DFT results

| compound | theory | remark | contact angle [degrees] |
|---|---|---|---|
| Ru(0001) on Re-ended ReB2(0001) (rhenium diboride structure) | r2SCAN+rVV10 | - | 41 |
| Tl(0001) bonded to ZnO(10−10) | r2SCAN+rVV10 | this method failed a lab check: a work of adhesion's change between two substrates | 53 |